First-principles data

r2SCAN run on La3Cu2Zn9 (#71) finished: Zn 3d PDOS per atom integrated over occupied states = 10, occupied Zn 3d band centre relative to EF = -7.42 eV
r2SCAN run on Nb8Rh (#139) finished: compression modulus = 192 GPa